compound & space group & theory & result \\
\hline
lithium hexahydridoplatinate(IV) (Li2PtH6) & Fm-3m & DFT-r2SCAN & net magnetic moment μ 0.00 Bohr magnetons per atom \\
intermetallic Mn2Pd & Immm & DFT-r2SCAN & volume 14.7 Å3/atom \\